First-principles data

Calculations on the recoil ejection of GeH from the surface of slab of Si0.5Ge0.5(100)-(2×1) with one H at each end of every surface dimer (kick along the outward normal to the group GeH as a whole, which has 2 Ge-Ge and 1 Ge-Si bonds to the surface and whose Ge lies 1.45 Å below the highest atom, 1.22 nm² cell at 0 K, one trajectory after a recoil of 8.735 eV) with r2SCAN molecular dynamics yield a magnetic moment within the GeH's atomic spheres (at 118.23 fs) of 0.09 μB, a magnetic moment within the GeH's atomic spheres (at 149.83 fs) of 0.21 μB and a magnetic moment within the GeH's atomic spheres (at 194.9 fs) of 0.34 μB.